Compound	Case	Functional	Remark	Result
RuCp2 adsorbed on hydroxylated monoclinic HfO2(-111), with 2.3 terminal OH, 2.3 bridging OH and 2.3 H2O per nm²	coverage 0.76 per nm², intact	HSE06-D3//r2SCAN+rVV10	not checked against measurements	energy of adsorption, negative when adsorption is favorable -0.92 eV
H₂O on Si(111) whose top Si atoms each carry one Cl	molecular adsorbate, areal density 0.87 nm⁻²	RPA@PBEsol//r2SCAN+rVV10	not checked against measurements	energy of adsorption, negative when adsorption is favorable -0.08 eV
1,3-dimethylimidazol-2-ylidene adsorbed on amorphous SiO2 with 4.1 F per nm²	molecular adsorbate, areal density 0.69 nm⁻²	RPBE-D3//r2SCAN+rVV10	not checked against measurements; one small patch, and a learned potential made the glass; the surface is metastable, as it has a lower form	energy of adsorption, negative when adsorption is favorable -1.33 eV
Ta(NtBu)(NEt2)3 adsorbed on bare α-Al2O3(0001)	molecular adsorbate, areal density 0.73 nm⁻²	HSE06-D3//r2SCAN+rVV10	not checked against measurements; partly dissociated, with a bond stretched by over 18%	energy of adsorption, negative when adsorption is favorable -4.41 eV
MoO₃_ads on molybdenum (321)	-	RPBE//rev-vdW-DF2	the same calculation in rev-vdW-DF2 missed its lab check	E_ad (negative = bound) -5.88 eV; formation energy E_f with respect to solid molybdenum and gaseous H₂O and H₂ -3.34 eV
SiF4 adsorbed on bare TiN(100)	coverage 0.86 per nm², intact	r2SCAN+rVV10	this method missed its lab check	energy of adsorption, negative when adsorption is favorable -1.81 eV
Rh(acac)3 on Rh(111) with 15.9 preadsorbed Si atoms per nm²	1.57 nm² cell, acac: acetylacetonate	rev-vdW-DF2	this method missed its lab check on clean surfaces	E_ad (negative = bound) -0.65 eV
HNMe2 adsorbed on bare rutile TiO2(110)	coverage 0.87 per nm², intact	HSE06-D3//r2SCAN+rVV10	depends on the slab's thickness	energy of adsorption, negative when adsorption is favorable -1.80 eV
CH₂F₂ on Ru(0001) precovered with 0.25 ML O in hcp sites, (2×2) cell	molecular adsorbate, areal density 0.99 nm⁻²	rev-vdW-DF2	not checked against measurements	energy of adsorption, negative when adsorption is favorable -0.35 eV
atomic F adsorbed on Cu(100), with half a layer of Cl in fourfold hollows (c(2×2))	at an adsorbate coverage of 0.99 per square nanometre	RPBE	not checked against measurements	energy of adsorption, negative when adsorption is favorable -2.73 eV; E_ads (vs. ½ F₂) -1.75 eV
CF2 adsorbed on hydroxylated bixbyite Y2O3(111), with 3.1 bridging OH per nm²	coverage 0.52 per nm², intact	rev-vdW-DF2//r2SCAN+rVV10	not checked against measurements; at best metastable, as a reacted form is lower in r2SCAN+rVV10	energy of adsorption, negative when adsorption is favorable -2.20 eV
AlMe2Cl adsorbed on Si0.5Ge0.5(100)-(2×1), with one H on each dimer atom	molecular adsorbate, areal density 0.82 nm⁻²	RPBE-D3//r2SCAN+rVV10	not checked against measurements; one random arrangement of the alloy; counts from the monomer, though the vapour can be largely dimers	energy of adsorption, negative when adsorption is favorable -0.57 eV